Calculated properties

AlGaNiCu [P4mm], keeping the PdNiGaAl lattice | MS0 | density of states within about 0.2 eV of the Fermi level: 0.239 states/eV per atom | mean Fermi velocity: 8.750 10⁵ m/s